[rev-vdW-DF2] the reaction Mo(PhEt)2* → Mo(cyclo[C(CHCH3)CHCHCHCHCH])(PhEt)* + H* on Mo(110) precovered with 4.6 O per nm², 1.75 nm² cell, PhEt: ethylbenzene (remark: this method missed its lab check on clean surfaces' barriers): activation energy from the adsorbed reactant = 0.25 eV, change in transition-state energy from the clean surface, with both energies relative to the gas = 0.21 eV